DFT results

PBEsol gives potassium at a substitutional site (K_C) in cubic diamond (carbon) (charge +1, 2 unpaired electrons) (remark: from a small supercell, whose images affect the defect strongly; rough, as it relaxed to another structure than r2SCAN's; that move may be an artifact of one k-point; rough, as its distortion may be an artifact of one k-point) a K–C distance to the 2 nearest C neighbors of 1.88 Å, a spring constant along the K–C axis for each of the 2 nearest C atoms of 16.5 eV/Å², a distance between K and its 3rd closest C neighbor of 2.10 Å, a spring constant for stretching between potassium and the 3rd closest carbon atom of 11.9 eV/Å², a separation between potassium and its 4th closest neighboring carbon atom of 2.11 Å and a spring constant along the line from potassium to the 4th closest carbon atom of 13.1 eV/Å².